First-principles data

We ran PBE on Ba₃La₂Bi₃ (P4̄m2, tetragonal) and found that its formation energy from the elements is -0.60 eV/atom.
We ran PBEsol on ScZn2Se3F (P-6m2) (at 4 GPa) and found that its mean atomic volume is 16.4 Å3/atom.